First-principles data

## an O vacancy with added NH near the interface of amorphous HfO2 on amorphous In2O3, 2.4 Å into the amorphous In2O3 from interface 1
HISS results
remark: one site in one model; the passivant doesn't stay bonded at the defect; the defect moves or rebonds away from this site; includes a wider rearrangement of the stack; the same calculation in HSE06 missed its lab check
transition level above valence band of amorphous In2O3 (+6/+5): 1.44 eV
transition level above valence band of amorphous In2O3 (+5/+3): 1.94 eV